Computed values

- AlAu$_{2}$Y (Fm-3m), at the lattice parameters of ZrAu$_{2}$Al: AM05 calculated band gap 0.00 eV
- Cs3TaO2S2 (Imm2), 0.5 GPa: DSH calculated band gap 5.66 eV